{"formula": "BeSiBiSb", "sg": "Cc", "xc": "r2SCAN+SOC", "ΔE_mix vs. I-42d BeSiSb2 and I-42d BeSiBi2 [meV per atom]": 1.698}